[ωB97M-V//ωB97X-D3(BJ)] the gas-phase dissociative electron attachment e⁻ + PdO → Pd⁻ + O (remark: not checked against measurements): 0 K thermochemical threshold energy = 1.95 eV
[HSE06 on r2SCAN geometries] amorphous Ga2O3 (a-Ga2O3), Ga atom (neighbours O at 1.82, 1.89 and 1.92 Å; nearest metal Ga at 3.02 Å; 1.72 Å from the defect) with the most spin in its sphere at an O vacancy (charge +1; the missing O was bonded to 3 Ga; nearest metals Ga at 1.7 Å, Ga at 2.0 Å, Ga at 2.3 Å, Ga at 3.1 Å and Ga at 3.2 Å) (remark: not checked against measurements; a learned potential made the glass; this method's Ga and In couplings were 30 to 70% too small in two measured radicals; the isotropic part lacks core polarization; this form is never the stable one in HSE06): ⁶⁹Ga Fermi-contact hyperfine constant = 3199 MHz, smallest-magnitude principal value of the ⁶⁹Ga hyperfine tensor = 3120 MHz, principal ⁶⁹Ga HFCC (middle in magnitude) = 3122 MHz, largest-magnitude principal component of the gallium-69 hyperfine interaction = 3356 MHz
[r2SCAN molecular dynamics] Si(100)-2×1 fully covered by H-Si-Si-H dimers, one impact of a neutral 25 eV He atom, incident along the normal, on a line that passes 1.92 Å from Si 1.2 Å below the top and 0.14 Å from Si 2.5 Å below the top, slab at 0 K, depths below the host's highest atom, negative above it (remark: the pseudopotentials make the closest collision's repulsion too low; one trajectory, not a mean): slab kinetic energy at 76.1 fs = 1.26 eV
[r2SCAN+rVV10//rev-vdW-DF2] the reaction Mo(acac)* + H* → Mo* + Hacac* on Mo(110), Hacac: acetylacetone (enol), acac: acetylacetonate (remark: the same calculation in rev-vdW-DF2 missed its lab check; the barrier may be far too high, as the path may not begin at the reactant's lowest pose; only an estimate, as no saddle converged): activation energy Ea (reference: reactants adsorbed separately) = 1.50 eV
[DD-r2SCAN] anatase TiO2 [I41/amd], Sn on Ti's site, in its lowest form at each charge (remark: the supercell may bias an open shell's anisotropy; not checked against measurements): algebraically smallest eigenvalue of Pij, the elastic dipole tensor, in the +1 charge state with EF at the valence-band edge (positive if the crystal expands) = 8.0 eV, middle of the three eigenvalues of the elastic dipole P, charge state q = +1, Fermi level pinned at the VBM, P > 0 for expansion = 10.3 eV, maximum principal elastic dipole, charge +1, EF − E_VBM = 0 (positive for expansion) = 14.2 eV
[r2SCAN+rVV10//rev-vdW-DF2] CH2OH* → CHOH* + H* on Si/Ti-terminated Ti5Si3(0001) (remark: not checked against measurements; run without spin, with rev-vdW-DF2's change with spin added; the program warned about an electronic state): reaction energy for separately adsorbed reactants and products = -0.76 eV
[optB88-vdW//rev-vdW-DF2] formation of cyclo[C(CCH2)CCHCHCH]* and H* from cyclo[C(CCH3)CCHCHCH]* on the NiSi(111) facet with Ni/Si termination (remark: not checked against measurements): reaction energy for separately adsorbed reactants and products = -0.11 eV
[RPBE//r2SCAN+rVV10] Si0.5Ge0.5(001)-(2×1) at the Si in-plane lattice parameter (ε = −2.0%), otherwise clean, reaction Si2H5* → SiH(SiH3)* + H* (decomposition of an adsorbed fragment; the group's H moves to a surface Si atom that is three or more bonds from its site, and its Si atom bonds to a surface Si atom that is bonded to its site) at the two atoms of one dimer (Si-Si2H5 and Si-H), lateral cell area of 2.36 nm² (remark: not checked against measurements; one random arrangement of the alloy): ΔrE = 0.68 eV
[rev-vdW-DF2] HN(CH3)2 adsorbed on Si-terminated tetragonal MoSi2(112) (remark: this method missed its lab check): ΔE_ads (negative for stable adsorption) = -1.41 eV, formation energy w.r.t. CH4(g) + NH3(g) + H2(g) = 0.48 eV
[r²SCAN] InGaZnO4 in a low-density amorphous state at 5.53 g/cm³, O atom (bonded to 2 In and 1 Zn; 2.66 Å from the defect) at interstitial H (charge -1; as H on metal; nearest metals Zn at 1.8 Å, In at 1.9 Å, Ga at 2.6 Å, Zn at 2.7 Å and Ga at 3.4 Å) (remark: such values missed their lab check; a learned potential made the glass; usually not the lowest form at this charge): ¹⁷O C_Q = 3.91 MHz, EFG asymmetry parameter η = 0.89
[r2SCAN+rVV10] unsupported (101) nanosheet comprising 16 cationic layers of orthorhombic Pca21-ZrO2, bulk polarization along c, pristine surfaces, named by the polarization of the unrelaxed slab (remark: this method missed its lab check; the film left that phase as it relaxed, and what it became depends on the search): cation layer 7–8 spacing change vs. bulk (layer 1 at the positive polar face) = -0.8 %, cation layer 8–9 spacing change vs. bulk (layer 1 at the positive polar face) = -0.8 %, cation layer 9–10 spacing change vs. bulk (layer 1 at the positive polar face) = -0.8 %, cation layer 10–11 spacing change vs. bulk (layer 1 at the positive polar face) = -0.8 %, cation layer 11–12 spacing change vs. bulk (layer 1 at the positive polar face) = -1.2 %, cation layer 12–13 spacing change vs. bulk (layer 1 at the positive polar face) = 0.4 %
[r2SCAN+rVV10] a bilayer of α-In2Se3 (fourfold side down) on α-In2Se3 (fourfold side up) with its upper layer shifted 5/12 of the cell's long diagonal from AcBbA AcCbA stacking, sites lettered from the bottom, anions in capitals, AcBbA BaAcB is at 1/3 (remark: not checked against measurements): energy relative to AcBbA BaAcB stacking = 9.24 meV per unit cell, distance from the top atomic plane of the lower layer to the bottom atomic plane of the upper layer = 3.213 Å
[rev-vdW-DF2] the reaction OH* → H* + O* on Rh(211) (remark: this method missed its lab check): forward barrier Ea,fwd, referenced to the adsorbed reactant = 0.94 eV
[ωB97M-V//ωB97X-D3(BJ)] gaseous benzotriazole: first vertical ionization energy = 9.02 eV, adiabatic IE = 8.77 eV
[r2SCAN+rVV10] substrate-free GeO2 film (tetragonal rutile, P42/mnm) with (101) orientation and 6 layers of cations, 2×1 supercell, 1 H2O adsorbed on each surface per 46 Å² cell (remark: not checked against measurements): interlayer relaxation between cation layers 1 and 2 relative to the bulk (numbered from the surface, averaged over both faces) = -0.9 %, interlayer relaxation between cation layers 2 and 3 relative to the bulk (numbered from the surface, averaged over both faces) = 0.5 %, interlayer relaxation between cation layers 3 and 4 relative to the bulk (numbered from the surface, averaged over both faces) = -0.1 %
[r2SCAN+rVV10] one In atom on suspended single-layer 1T-TiS2 with a closest-spaced pair of V_S, one per face, adsorption site, 46-atom periodic sheet: E_vac − EF on the atom's side = 5.51 eV
[DFT-LDA] polar orthorhombic (Pca21) ZrO2 with Er on 6.25% of the cation sites and compensating vacancies on 1.56% of the O sites, (111) growth plane, 0% biaxial strain, disorder represented by a single quasi-random Zr30Er2O63 supercell (remark: not checked against measurements): average clamped static dielectric constant = 25.0, low-frequency dielectric constant along the growth direction at constant strain = 24.8, average high-frequency dielectric constant ε∞ = 5.41, static relative permittivity εr along the long axis a at constant strain = 21.0, clamped static relative permittivity along b = 26.3, static relative permittivity εr along the polar c-axis at constant strain = 27.6
[RPBE//rev-vdW-DF2] elementary step N2H4* + * → NH2NH* + H* on Ru(10-15): forward barrier Ea,fwd, referenced to the adsorbed reactant = 0.81 eV, transition-state level on the energy profile, with the gas-phase reactant as zero = -0.39 eV
[HSE06 on r2SCAN geometries] non-crystalline In–Ga–Zn oxide with [In]:[Ga]:[Zn] = 1:1:2, O atom (bonded to 2 In and 2 Zn; 3.07 Å from the defect) at an O vacancy (charge +2; the missing O was bonded to 1 In and 3 Zn; nearest metals In at 2.1 Å, Zn at 2.3 Å, Zn at 2.5 Å, Zn at 2.8 Å and Ga at 3.4 Å) (remark: such values missed their lab check; a learned potential made the glass): ¹⁷O C_Q = -3.01 MHz
[HSE06 ΔSCF on r2SCAN+rVV10 geometries] amorphous SiO2 surface at a coverage of 4.1 OH per nm², C atom (bonded to 3 H and N; one of 8 alike) of intact adsorbed Zr(NMe2)4, areal coverage of 0.69 per square nanometer (remark: not checked against measurements; one small patch, and a learned potential made the glass; the surface is metastable, as it has a lower form; at best metastable, as a reacted form is lower): C 1s core-level shift relative to C bonded to 3 H and N in gas-phase Zr(NMe2)4 = -0.24 eV
[r2SCAN+rVV10//rev-vdW-DF2] CH3I* on Si-terminated IrSi(011) (setting with b < a < c) (remark: the same calculation in rev-vdW-DF2 missed its lab check on binding energies): harmonic Gibbs free energy of adsorption at 10 Pa and 200 °C = 0.40 eV, harmonic Gibbs free energy of adsorption at 10 Pa and 300 °C = 0.62 eV, harmonic Gibbs free energy of adsorption at 10 Pa and 400 °C = 0.84 eV
[DD-RSH-CAM] gamma-InSe, oxygen interstitial (remark: a further charge may be stable; a lower state may be missing; this method missed its lab check): only thermodynamically stable charge state = 0.00 e
[PBE0-D3(BJ)//ωB97X-D3(BJ)] the gas-phase dissociative ionization e⁻ + Mg(OH) → Mg + OH⁺ + 2 e⁻ (remark: not checked against measurements): 0 K thermochemical threshold energy = 15.96 eV
[ωB97M-V//PBE0-D3(BJ)] gas-phase reaction Mo(Me-amd)3 + NH3 → Mo(NH2)(Me-amd)2 + HMe-amd, Me-amd: N,N'-dimethylacetamidinato (remark: not checked against measurements; the saddle lies below the separated products; the reactants first form a complex; the barrier from the reactants' complex may be much higher): enthalpy of activation at 298 K (one step, relative to separated reactants) = -15.8 kJ mol⁻¹, one-step Gibbs activation energy at 298 K and 1 bar with respect to the free reactants = 37 kJ mol⁻¹, one-step Gibbs activation energy at 500 K and 1 bar with respect to the free reactants = 72 kJ mol⁻¹, one-step Gibbs activation energy at 700 K and 1 bar with respect to the free reactants = 106 kJ mol⁻¹